DFT results

formula, space group, system, theory, remark, result
InGaZnO4, P2/m, "Hg on Ga's site, with its cations ordered, in its lowest form at each charge", DD-r2SCAN, not checked against measurements, "min eig(Pij), elastic dipole tensor, q = +1, EF − E_VBM = 0 (positive for expansion) 12.2 eV; P2 (principal elastic dipole components ordered P1 ≤ P2 ≤ P3, positive = expansive), q = +1, EF = E_VBM 13.1 eV; maximum principal elastic dipole, charge +1, EF − E_VBM = 0 (positive for expansion) 14.4 eV"
germanium-I, -, "H_i defect, minimum-energy geometry along the jump path", PBEsol, the same calculation in r2SCAN missed its lab check, "min eig(Pij), elastic dipole tensor, q = -1, EF − E_VBM = 0 (positive for expansion) 1.1 eV; P2 (principal elastic dipole components ordered P1 ≤ P2 ≤ P3, positive = expansive), q = -1, EF = E_VBM 1.7 eV; maximum principal elastic dipole, charge -1, EF − E_VBM = 0 (positive for expansion) 1.7 eV"
m-hafnium dioxide, -, "K_i defect, minimum-energy geometry along the jump path", HSE06, a rival form or path lies close; not checked against measurements, "min eig(Pij), elastic dipole tensor, q = +1, EF − E_VBM = 0 (positive for expansion) 11.0 eV; P2 (principal elastic dipole components ordered P1 ≤ P2 ≤ P3, positive = expansive), q = +1, EF = E_VBM 21.7 eV; maximum principal elastic dipole, charge +1, EF − E_VBM = 0 (positive for expansion) 22.5 eV"
zinc-blende SiGe, F-43m, "interstitial F, an ordered alloy, in its lowest form at each charge", DD-r2SCAN, not checked against measurements, "min eig(Pij), elastic dipole tensor, q = -1, EF − E_VBM = 0 (positive for expansion) 1.6 eV; P2 (principal elastic dipole components ordered P1 ≤ P2 ≤ P3, positive = expansive), q = -1, EF = E_VBM 4.3 eV; maximum principal elastic dipole, charge -1, EF − E_VBM = 0 (positive for expansion) 4.3 eV"
wurtzite GaN, P63mc, "interstitial W, in the lowest form on its migration path", r²SCAN, the supercell may bias an open shell's anisotropy; not checked against measurements, "min eig(Pij), elastic dipole tensor, q = +3, EF − E_VBM = 0 (positive for expansion) 18.4 eV; P2 (principal elastic dipole components ordered P1 ≤ P2 ≤ P3, positive = expansive), q = +3, EF = E_VBM 31.1 eV; maximum principal elastic dipole, charge +3, EF − E_VBM = 0 (positive for expansion) 31.8 eV"
hexagonal lanthanum(III) oxide, -, "V_O–Ge_La complex, ground-state configuration in each charge state", DD-r2SCAN, not checked against measurements, "min eig(Pij), elastic dipole tensor, q = +3, EF − E_VBM = 0 (positive for expansion) -10.1 eV; P2 (principal elastic dipole components ordered P1 ≤ P2 ≤ P3, positive = expansive), q = +3, EF = E_VBM -4.7 eV; maximum principal elastic dipole, charge +3, EF − E_VBM = 0 (positive for expansion) 8.8 eV"
α-quartz SiO2, P3221, "interstitial C, in its lowest form at each charge", DD-r2SCAN, not checked against measurements, "min eig(Pij), elastic dipole tensor, q = -2, EF − E_VBM = 0 (positive for expansion) -8.2 eV; P2 (principal elastic dipole components ordered P1 ≤ P2 ≤ P3, positive = expansive), q = -2, EF = E_VBM 4.4 eV; maximum principal elastic dipole, charge -2, EF − E_VBM = 0 (positive for expansion) 7.8 eV"
bixbyite indium sesquioxide, -, "V_In–La_In complex, minimum-energy geometry along the jump path", r²SCAN, a rival form or path lies close; not checked against measurements, "min eig(Pij), elastic dipole tensor, q = -3, EF − E_VBM = 0 (positive for expansion) 14.8 eV; P2 (principal elastic dipole components ordered P1 ≤ P2 ≤ P3, positive = expansive), q = -3, EF = E_VBM 22.6 eV; maximum principal elastic dipole, charge -3, EF − E_VBM = 0 (positive for expansion) 25.0 eV"
body-centered cubic niobium metal, -, "V_Nb–Cu_Nb complex, minimum-energy geometry along the jump path", PBEsol, this method missed its lab check, "algebraically smallest eigenvalue of Pij, the elastic dipole tensor (positive if the crystal expands) -16.6 eV; middle principal value of the elastic dipole tensor Pij (positive = expands the crystal) -16.6 eV; largest principal value of the elastic dipole tensor (positive for lattice expansion) -13.8 eV"
cubic indium(III) phosphide, F-43m, "H_i–O_P complex, ground-state configuration in each charge state", HSE06, -, "min eig(Pij), elastic dipole tensor, q = +2, EF − E_VBM = 0 (positive for expansion) 2.3 eV; P2 (principal elastic dipole components ordered P1 ≤ P2 ≤ P3, positive = expansive), q = +2, EF = E_VBM 6.6 eV; maximum principal elastic dipole, charge +2, EF − E_VBM = 0 (positive for expansion) 7.8 eV"
bcc molybdenum, -, "V_Mo–Ti_Mo complex, minimum-energy geometry along the jump path", r²SCAN, a rival form or path lies close; the same calculation in PBEsol missed its lab check, "algebraically smallest eigenvalue of Pij, the elastic dipole tensor (positive if the crystal expands) -9.8 eV; middle principal value of the elastic dipole tensor Pij (positive = expands the crystal) -9.6 eV; largest principal value of the elastic dipole tensor (positive for lattice expansion) -9.4 eV"
beta-Si3N4, P63/m, "interstitial H, in the lowest form on its migration path", r²SCAN, not checked against measurements, "min eig(Pij), elastic dipole tensor, q = -1, EF − E_VBM = 0 (positive for expansion) 2.9 eV; P2 (principal elastic dipole components ordered P1 ≤ P2 ≤ P3, positive = expansive), q = -1, EF = E_VBM 5.0 eV; maximum principal elastic dipole, charge -1, EF − E_VBM = 0 (positive for expansion) 12.4 eV"
HfZrO4, Pc, "interstitial H next to interstitial H, an ordered alloy, in its lowest form at each charge", r²SCAN, the pair may not be bound; not checked against measurements, "min eig(Pij), elastic dipole tensor, q = +2, EF − E_VBM = 0 (positive for expansion) -0.8 eV; P2 (principal elastic dipole components ordered P1 ≤ P2 ≤ P3, positive = expansive), q = +2, EF = E_VBM 8.2 eV; maximum principal elastic dipole, charge +2, EF − E_VBM = 0 (positive for expansion) 8.9 eV"
zincite (zinc(II) oxide), -, "Li_i defect, ground-state configuration in each charge state", r²SCAN, not checked against measurements, "min eig(Pij), elastic dipole tensor, q = +1, EF − E_VBM = 0 (positive for expansion) 5.2 eV; P2 (principal elastic dipole components ordered P1 ≤ P2 ≤ P3, positive = expansive), q = +1, EF = E_VBM 6.3 eV; maximum principal elastic dipole, charge +1, EF − E_VBM = 0 (positive for expansion) 6.3 eV"
beta-gallia, C2/m, "V_O–N_O complex, minimum-energy geometry along the jump path", r²SCAN, a rival form or path lies close; not checked against measurements, "min eig(Pij), elastic dipole tensor, q = -1, EF − E_VBM = 0 (positive for expansion) -6.6 eV; P2 (principal elastic dipole components ordered P1 ≤ P2 ≤ P3, positive = expansive), q = -1, EF = E_VBM 1.8 eV; maximum principal elastic dipole, charge -1, EF − E_VBM = 0 (positive for expansion) 5.5 eV"
monoclinic zirconium oxide, P21/c, "V_Zr–Hf_Zr complex, minimum-energy geometry along the jump path", PBEsol, a rival form or path lies close; not checked against measurements, "min eig(Pij), elastic dipole tensor, q = -4, EF − E_VBM = 0 (positive for expansion) 4.1 eV; P2 (principal elastic dipole components ordered P1 ≤ P2 ≤ P3, positive = expansive), q = -4, EF = E_VBM 5.9 eV; maximum principal elastic dipole, charge -4, EF − E_VBM = 0 (positive for expansion) 21.1 eV"